crystal, case, functional, remark, "barrier along the proposed path, relative to the adsorbed reactant [eV]"
reaction Al(CH3)3* → Al(CH3)2* + CH3* on Al/Ni-terminated NiAl(110) precovered with 8.5 CO per nm², 0.94 nm² surface supercell, RPBE//rev-vdW-DF2, "it may split as it lands; the barrier may be far too high, as the top wasn't joined to the reactant; no saddle, as the path falls straight to the products; the reactant is unbound in this method, so this means little", 1.33
the reaction MoO2Cl2* → MoO2Cl* + Cl* on Mo(110) precovered with 3.6 C2H5 per nm², 1.12 nm² cell, r2SCAN+rVV10//rev-vdW-DF2, "the same calculation in rev-vdW-DF2 missed its lab check on clean surfaces' barriers; it may split as it lands; no saddle, and the path may rise further", 0.16